DFT results

formula	space group	system	theory	remark	result
CaAu2InS4	I-42m	-	vdW-DF-cx	-	density of states within about 0.2 eV of the Fermi level 0.129 states/eV per atom
MgCd3S2Te2	Fmm2	-	DFT-LDA	-	volume 28 Å³ per atom
AlCoRhNi intermetallic	Pmmm, orthorhombic	-	r2SCAN meta-GGA	doubtful; without LO-TO splitting	highest zone-center phonon frequency 344 cm⁻¹
zinc scandium indium nitride ZnSc2InN	P4/mmm, tetragonal	-	N12	-	density of states within about 0.2 eV of the Fermi level 0.371 states/eV per atom
PbCdSn2Se4	Pmmm	+2.25% shear strain between [100] and [010]	DFT-LDA	-	energy relative to the unstrained cell 0.603 meV/atom; shear stress 0.360 GPa
zirconium copper germanide ZrCuGe	P4/nmm, tetragonal	-	SevenNet-l3i5 (machine-learned potential)	-	elastic constant C44 50.89 GPa; Poisson's ratio (Hill average) 0.347; longitudinal speed of sound in a polycrystal 5.170 km/s; transverse speed of sound in a polycrystal 2.499 km/s; elastic Debye temperature 327.8 K
ordered Cd0.25Zn0.25Hg0.5S0.25Te0.75	Amm2, orthorhombic	-	rSCAN	doubtful: the gap is so narrow that the bands may be inverted	mean electron effective mass 0.03 electron masses
LaPtGeN	P4/nmm	-	r2SCAN meta-GGA	-	resistivity at 300 K 56 μΩ cm